Simulation summary

r2SCAN+rVV10 gives CdI2-type zirconium ditelluride (at 300 K) a median phonon group velocity (heat-carrying modes, minimum-κ direction) of 1.0 km s⁻¹ and a median lifetime of heat-carrying phonons along the direction of lowest thermal conductivity of 52 ps.
r2SCAN predicts that magnesium metasilicate (Pbcn) (at 600 K) has a median vg of heat-carrying phonons along the κ_max direction of 3.4 km s⁻¹ and a median lifetime of phonons carrying heat along the best-conducting direction of 0.87 ps.
r2SCAN predicts that CaGe₄O₉ (C2) (at 600 K) has a median phonon group velocity (heat-carrying modes, minimum-κ direction) of 2.5 km s⁻¹ and a median lifetime of heat-carrying phonons along the direction of lowest thermal conductivity of 4.1 ps.
r2SCAN gives CdGa₄As₄Se (R3m) (at 600 K) a median vg of heat-carrying phonons along the κ_max direction of 1.6 km s⁻¹ and a median lifetime of phonons carrying heat along the best-conducting direction of 10 ps.